Task: estimate the ωB97M-V//r2SCAN+rVV10 result for the reaction Al* + 3 F* + Hhfac(g) → Al vacancy + AlF2(hfac)(g) + HF(g) at a top Al atom (originally bonded to 3 O and 3 F) on fluorine-passivated α-Al2O3(0001) with 15.3 fluorine atoms per nm² (1.37 nm² cell) (remark: r2SCAN+rVV10 missed its lab check on which materials etch).
Answer: overall ΔE per removed atom 3.74 eV

Q: What does HSE06 give for a vanadium atom occupying a Si lattice site in α-quartz silica in P3_221, no. 154 (charge 0, spin 1/2, about C2 symmetry, nucleus: Si with 4 O at 1.61 to 1.62 Å, 3.14 Å from the atom with the most spin, mean of 2 alike)?
A: The ∫(ρ↑ − ρ↓) dV over the atom's Voronoi cell is 0.003 electrons, the s contribution to the site's PAW-sphere spin magnetisation is 0.002 electrons and the Np↑ − Np↓ in the atom's PAW sphere is 0.002 electrons.

Task: estimate the r2SCAN+rVV10 result for Na adatom on a free-standing InSe monolayer containing a single top-layer Se vacancy (where it lands from below).
Answer: electrons lost by Na according to Bader charge analysis 0.89 e, Hirshfeld moment on Na 0.00 μB, M_tot 1 μB and nearest-neighbour Na–Se distance 2.87 angstrom

Task: estimate the HSE06 on r2SCAN+rVV10 geometries result for a free-standing (101) slab of monoclinic (P21/c) Hf0.5Zr0.5O2 with 5 cation layers (Hf and Zr in alternate planes, bare) (remark: this method missed its lab check; the k-mesh can miss a band edge).
Answer: ionization energy from the bulk VBM at the surface with the higher vacuum level 8.02 eV and IE from the bulk valence band edge (lower-E_vac face) 7.27 eV

Q: What does r2SCAN+rVV10 give for ZrO2, polar orthorhombic phase (Pca21) ((111) film at +1% biaxial strain, single domain, axis 1 the long one and 3 along the polarization as counted from fluorite)?
A: The clamped-ion piezoelectric coefficient e33 is 0.66 C/m2, the ionic contribution to the piezoelectric coefficient e33 is -2.23 C/m2 and the C33 (clamped-ion) is 415 GPa.

Q: What does CCSD(T)//ωB97X-D3(BJ) give for the process CHClBr2(g) + e⁻ → CHClBr(g) + Br⁺(g) + 2e⁻?
A: The thermochemical threshold Eth(0 K) is 14.18 eV.

Task: estimate the r2SCAN+rVV10 result for the reaction SiH4(g) + Cl* → SiH3* + HCl(g) (exchange with a surface group; the two bonds swap partners) at a surface Si atom that is rebonded to a step on Cl-covered Si(001)-2×1 with rebonded SB steps (4.73 nm² cell) (remark: not checked against measurements).
Answer: adsorption energy prior to reaction, negative for binding -0.25 eV, reaction energy after desorption of the gaseous product, relative to the separated reactants 0.61 eV, energy of reaction from isolated reactants to adsorbed products, before any product desorbs 0.55 eV and product desorption energy 0.07 eV

Q: What does transition-state theory on PBE0-D3(BJ) give for the gas-phase reaction Nb(OEt)5 + H2O → Nb(OH)(OEt)4 + EtOH (remark: not checked against measurements; the saddle lies below the separated products; the reactants first form a complex; the barrier from the reactants' complex may be much higher)?
A: The log10 of the pseudo-first-order rate constant in s⁻¹ at 100 Pa of co-reactant and 200 °C is 3.3, the log10 of the pseudo-first-order rate constant in s⁻¹ at 100 Pa of co-reactant and 300 °C is 3.0 and the log10 of the pseudo-first-order rate constant in s⁻¹ at 100 Pa of co-reactant and 400 °C is 2.8.

Task: estimate the HSE06 result for Ga on Y's site in YAG (Y3Al5O12) in Ia-3d.
Answer: nearest-neighbour Ga–O distance, charge state 0 2.04 angstrom, displacement of Ga from the lattice site in charge state 0 0.51 angstrom, nearest-neighbour Ga–O distance, charge state -2 2.48 angstrom and displacement of Ga from the lattice site in charge state -2 0.01 angstrom

Task: estimate the r2SCAN ΔSCF on r2SCAN+rVV10 geometries result for a surface Hf atom (bonded to 6 O, and to O of the adsorbate; 1.8 Å below the adsorbate-free surface's top heavy atom; one of 2 alike) beside reacted acetylacetone (enol) (split into C5H7O2 (on Hf) and H (on O)) on hydroxylated monoclinic HfO2(-111), with 2.3 terminal OH and 2.3 bridging OH per nm² (coverage 0.76 per nm²) (remark: its lab check passed, but had no case like this; other products may be lower; less sure for a transition metal in a compound).
Answer: Hf 4f7/2 binding energy shift relative to the substrate peak 0.12 eV, initial-state term of ΔEB(Hf 4f7/2) relative to the substrate line 0.07 eV and final-state contribution to the Hf 4f7/2 core-level shift relative to the substrate peak 0.05 eV

Q: What does rev-vdW-DF2 give for BMe3 adsorbed on Ru(0001), with a quarter layer of O in hcp hollows (2×2) (coverage 0.99 per nm², intact) (remark: not checked against measurements)?
A: The E_slab+ads − E_slab − E_ads,free is -0.63 eV.

Task: estimate the r2SCAN result for a Zn atom (bonded to 4 O; to 5 O without the defect; 4.00 Å from the defect) at an O vacancy holding one H (charge +1; as H on metal; the missing O was bonded to 2 In and 1 Ga; nearest metals In at 2.0 Å, Ga at 2.0 Å, In at 2.1 Å, Ga at 3.0 Å and In at 3.5 Å) in amorphous InGaZnO4 of low density (5.24 g/cm³) (remark: not checked against measurements; a learned potential made the glass; without the cell's charged background, about 0.2 eV higher per unit of positive charge; with the core hole its sign may differ).
Answer: Zn 1s binding energy shift in the initial-state approximation, relative to the Zn mean in the pristine film 0.37 eV and initial-state Zn 1s core-level shift (CLS) from the same atom's binding energy in the pristine structure 0.36 eV

Q: What does transition-state theory on rev-vdW-DF2//r2SCAN+rVV10 give for phenylphosphonic acid adsorbed on pristine TiN(100) (1.16 nm² cell, gas at 10 Pa) (remark: not checked against measurements)?
A: The log10(equilibrium coverage) of the molecularly adsorbed species at 250 °C, as a fraction of sites and with reactions neglected is -0.3.

Task: estimate the r2SCAN result for the Hg_Si defect in β-silicon nitride (net spin 1 μB at charge -3 and 0 μB at charge -4) (remark: it has rearranged away from the named sites; one charge is never the lowest (negative U); an unsure charge correction; such values missed their lab check).
Answer: photoluminescence linewidth at 0 K for recombination of a valence-band hole with the defect in charge state -4 0.47 eV

Task: estimate the r2SCAN with semicore states result for an O atom (bonded to 1 In and 2 Ga at 1.89 to 2.22 Å) in amorphous 1:4:1 indium-gallium-zinc oxide (defect-free, quenched sample 2) (remark: such values missed their lab check; a learned potential made the glass).
Answer: ¹⁷O quadrupole coupling constant (C_Q) 4.92 MHz

Task: estimate the r2SCAN with HSE06 band edges result for the Mg_Li defect in ferroelectric lithium tantalate in R3c, no. 161 (in the growth that favours it most, with chemical potentials relative to the elements of -1.68 eV for Mg and -1.47 eV for Li) (remark: not checked against measurements).
Answer: ΔEf(q = +1) with the Fermi energy at the VBM -4.31 eV, ΔEf(q = 0) with the Fermi energy at the VBM 0.86 eV and E_form (EF at midgap) -1.59 eV

Q: What does ωB97M-V//ωB97X-D3(BJ) give for gaseous SiCpCl3 (name: trichloro(cyclopentadienyl)silane)?
A: The C 2p weight in the hole orbital created by vertical ionization is 97 % and the √⟨r²⟩ of the orbital emptied upon vertical ionization is 1.7 angstrom.

Task: estimate the ωB97M(2)//PBE0-D3(BJ) result for the gas-phase reaction ScCp3 + H2O → ScCp2(OH) + CpH (remark: not checked against measurements; the reactants first form a complex; the barrier from the reactants' complex may be much higher).
Answer: ΔH‡ (298 K), one step, relative to separated reactants -14.2 kJ mol⁻¹

Q: What does HSE06 give for Si_2O≡Si dangling bond near the interface in Si(001)/SiO2/Hf0.5Zr0.5O2 (0.6 Å into the Si from interface 1, the upper (001) face of Si against SiO2, total charge 0, reaction: Si• + H2 → Si-H + H) (remark: one path at one site in one model; the released atom ends up bonded, not free; this method missed its lab check)?
A: The EIS relative to neutral DB + H2(g) is 0.15 eV, the energy of the transition state with respect to the neutral dangling bond plus free H2 is 1.02 eV, the energy of the reaction-path end point relative to the neutral dangling bond and H2 at infinite separation is 0.29 eV and the reaction energy referenced to isolated reactants, with the products fully separated is 1.01 eV.

Task: estimate the r2SCAN ΔSCF on r2SCAN+rVV10 geometries result for an N atom (bonded to 3 Si) of intact adsorbed trisilylamine on (110) surface of molybdenum with a 2×1 superstructure of oxygen in threefold hollows at half-monolayer coverage (coverage 0.89 per nm²) (remark: not checked against measurements; at best metastable, as a reacted form is lower).
Answer: ΔBE(N 1s) vs. N bonded to 3 Si in gas-phase SiH3(NSi2H6), after adding the work function Φ of the adsorbate-free surface -0.66 eV, initial-state N 1s binding energy shift (vs. N bound to 3 Si in gaseous SiH3(NSi2H6), work function of the adsorbate-free surface added) 1.25 eV and N 1s binding-energy shift due to final-state effects, relative to nitrogen bonded to 3 silicon atoms in gaseous SiH3(NSi2H6), after adding the work function of the surface without adsorbates -1.91 eV

Q: What does rev-vdW-DF2 give for subsurface interstitial N under the Al-terminated θ-CuAl2(001) surface (the most weakly bound atom of an adsorbed layer of 9.6 N atoms/nm² (7 per cell), with the others left on the surface, most stable site 2.15 to 4.3 Å deep) (remark: the layer reconstructs the surface, and other reconstructions may be lower; a whole plane shifted sideways, so it may depend on the slab's size; metastable, as a structure with another adatom moved lies lower)?
A: The maximum host-atom displacement induced by all N atoms in the cell is 1.40 angstrom and the elastic energy stored in the cell's host lattice by all its nitrogen atoms is 3.36 eV.

Task: estimate the ωB97M-V//ωB97X-D3(BJ) result for the gas-phase dissociation C2F5CH=CH2⁺ → CF3CF2CHCH + H⁺ (parent molecule: 3,3,4,4,4-pentafluoro-1-butene) (remark: not checked against measurements).
Answer: fragmentation energy at 0 K 7.43 eV

Task: estimate the PBE0-D3(BJ) on r2SCAN+rVV10 geometries result for the reaction Si-H + H2 → Si-H + H2 of one molecule with one Si-H bond in hydrogenated amorphous silicon-carbon alloy (a-SiC:H) with 42 at.% H (model composition Si40C44H60) (at one 1.49 Å bond picked for a low transition state, with the attacked Si bonded to 1 H and 3 C, and the leaving H to 1 Si) (remark: the same calculation in r2SCAN+rVV10 missed its lab check on reaction energies; the glass is a bond-switching model; an exchange, so it measures only a rearrangement of the glass).
Answer: reaction energy (relative to the gas-phase molecule and pristine glass, by-product in the gas phase, negative if exothermic) 0.00 eV

Task: estimate the r2SCAN+rVV10//rev-vdW-DF2 result for CH2CHCH* → CHCHCH* + H* on the Al-terminated RuAl(100) surface (remark: the same calculation in rev-vdW-DF2 missed its lab check).
Answer: activation energy from the adsorbed reactant 1.52 eV

Task: estimate the r2SCAN result for a vacancy of Ge in zinc-blende SiGe in F-43m (an ordered alloy, net spin 1 μB at charge -1 and 2 μB at charge -2) (remark: the same atoms are lower as another defect; the spin is unsure; such energies were too low in their lab check).
Answer: vertical optical ionization energy, electron to the conduction band, initial charge state -2 0.25 eV, Eem for hole capture at q = -2 (vertical, if radiative) 0.53 eV and E_opt (vertical), hole photoionization to the valence band from charge -1 0.75 eV

Q: What does DD-PBE0 give for an interstitial O2 molecule in amorphous In-Zn oxide (In:Zn = 1:2) (remark: a learned potential made the glass; not checked against measurements, and a related check on crystals missed)?
A: The std. dev. of the (0/-2) CTL over sites bordering voids is 0.11 eV, the std. dev. of the (0/-1) CTL over sites bordering voids is 0.17 eV and the std. dev. of the (-1/-2) CTL over sites bordering voids is 0.29 eV.

Task: estimate the HSE06 result for an As3≡Ga• dangling bond near the HfO2/GaAs(110) interface (0.9 Å into the GaAs from interface 2, the lower (110) face of GaAs against HfO2, Fermi level at the VBM of GaAs, against H2 molecules) (remark: one site in one model; not checked against measurements).
Answer: E_f from the H-passivated site, q = +1 -0.34 eV, E_f from the H-passivated site, q = 0 0.77 eV and E_f from the H-passivated site, q = -1 1.91 eV

Task: estimate the r2SCAN on HSE06 geometries result for the Ag_Zn defect in zincite (zinc oxide) (charge 0, spin 1/2, about C3v symmetry, nucleus: O with 3 Zn at 2.00 Å and 1 Ag at 2.08 Å, 2.08 Å from the atom with the most spin) (remark: in a test radical the isotropic part was over 25% off the all-electron value).
Answer: isotropic ¹⁷O hyperfine constant A_iso -63.3 MHz and ¹⁷O dipolar hyperfine coupling T (A∥ = a_iso + 2T) -44.1 MHz

Q: What does r2SCAN-D4//ωB97X-D3(BJ) give for the gas-phase dissociative electron attachment e⁻ + ZrCl3(StBu) → ZrCl2(StBu) + Cl⁻ (remark: not checked against measurements)?
A: The thermochemical threshold Eth(0 K) is 1.51 eV.

Q: What does transition-state theory on ωB97M-V//PBE0-D3(BJ) give for the gas-phase reaction BEtCl2 → BHCl2 + C2H4 (remark: not checked against measurements)?
A: The log10 of the HPL rate constant k∞ in s⁻¹ at 200 °C is -7.7, the log10 of the HPL rate constant k∞ in s⁻¹ at 300 °C is -4.1 and the log10 of the HPL rate constant k∞ in s⁻¹ at 400 °C is -1.6.

Q: What does transition-state theory on rev-vdW-DF2//r2SCAN+rVV10 give for bis(ethylcyclopentadienyl)ruthenium adsorbed on wz-CoO(0001) with 5.7 bridging OH nm⁻², as a model of the native oxide on cobalt (1.40 nm² cell) (remark: not checked against measurements; this method nearly closes the oxide's gap)?
A: The Arrhenius parameter Ea of molecular desorption at 250 °C is 0.69 eV, the log10 of the rate coefficient for molecular desorption in s⁻¹ at 150 °C is 9.2, the log10 of the rate coefficient for molecular desorption in s⁻¹ at 250 °C is 10.8, the log10 of the rate coefficient for molecular desorption in s⁻¹ at 350 °C is 11.9 and the log10 of the rate coefficient for molecular desorption in s⁻¹ at 450 °C is 12.6.

Q: What does transition-state theory on rev-vdW-DF2//r2SCAN+rVV10 give for tetrakis(dimethylamido)hafnium adsorbed on a full inhibitor layer of bis(dimethylamino)dimethylsilane (bound by SiMe2(NMe2)2 → SiC6H17N2* + ½ H2; 0.7 per nm²) on bare Co(0001) slab (1.47 nm² cell, gas at 10 Pa) (remark: not checked against measurements; the inhibitors move aside, over an unknown barrier; with estimated vibrations)?
A: The log10(equilibrium coverage) of the molecularly adsorbed species at 250 °C, as a fraction of sites and with reactions neglected is -3.7.